First-principles data

transition-state theory on r²SCAN+rVV10 run on amorphous Al2O3 film surface with an areal OH density of 7.2/nm², reaction Mo(C6H6)2 → Mo(C6H6)* + C6H6 at a full inhibitor layer of aniline (bound by aniline + OH* → C6H6N* + H2O; 4.5 per nm²), in-plane cell area 1.11 nm², pressure of the gas 10 Pa (remark: not checked against measurements; a structure isn't fully relaxed; a surface atom is drawn up, over an unknown barrier; from a constrained structure, not a true saddle; one patch of a glass that a learned potential made; the slab has a lower form; with estimated vibrations) finished: log10 of the prefactor of the reaction from the adsorbed state in s⁻¹ at 250 °C = 13.5, log10 of the surface reaction rate constant relative to the adsorbed state, k in s⁻¹, T = 250 °C = -79.2
r²SCAN+rVV10 run on AlN constrained to the flat-layered hexagonal structure with Sc (41.7% of total cations) segregated to every second cation layer along [0001], Al28Sc20N48 supercell, zero stress finished: unit-cell edge length a = 3.480 Å, c-axis lattice parameter = 4.308 Å
PBEsol on HSE06 geometries run on Si2N2O (disilicon dinitride oxide) (space group Cmc2_1, no. 36), V_N-H_i pair, spin-1/2 center with charge +1 and roughly C1 symmetry (remark: this charge is never the stable one) finished: total hydrogen spin population = 0.20 electrons, total nitrogen spin population = 0.22 electrons, total oxygen spin population = 0.08 electrons, total silicon spin population = 0.49 electrons
r²SCAN + defect scattering theory run on Ag (metallic silver) (space group Fm-3m, no. 225), point defect V_Ag finished: specific residual resistivity (dilute limit) = 1.61 μΩ cm per at.%
CCSD(T)//ωB97X-D3(BJ) run on electron-induced loss of a singly charged oxygen cation from gas-phase FCO leaving neutral CF and 2 free electrons (remark: not checked against measurements) finished: thermodynamic energy threshold E_thr at 0 K = 20.30 eV
r²SCAN run on β-Ga2O3 (space group C2/m), Os on Ga's site, in its lowest form at each charge (remark: not checked against measurements) finished: relaxation volume ΔV_rel of the 0 charge state = 4.7 Å³
rev-vdW-DF2 run on the reaction Al(C2H5)3(g) + 1/3 [CuI]3(g) → Cu(s) + Al(C2H5)2I(g) + 1/2 C2H4(g) + 1/2 C2H6(g) (remark: this method missed its lab check, putting depositions too far uphill) finished: ΔE_elec of reaction = -0.94 eV, Gibbs free energy of reaction at 200 °C and 1 bar partial pressure of each gas = -1.31 eV, Gibbs free energy of reaction at 300 °C and 1 bar partial pressure of each gas = -1.39 eV, Gibbs free energy of reaction at 400 °C and 1 bar partial pressure of each gas = -1.47 eV
r²SCAN on HSE06 geometries run on α-quartz silicon(IV) oxide (space group P3_221, no. 154), As_Si-C_Si pair, charge 0, spin 1/2, about C1 symmetry, nucleus: O with 1 Si at 1.62 Å and 1 As at 1.73 Å, 1.73 Å from the atom with the most spin, the higher in isotropic coupling's size of 2 such (remark: this charge is never the stable one; in a test radical the isotropic part was over 25% off the all-electron value) finished: ¹⁷O isotropic hyperfine coupling constant = -24.7 MHz, uniaxial hyperfine constant b of the oxygen-17 nucleus (A∥ = a + 2b) = -8.60 MHz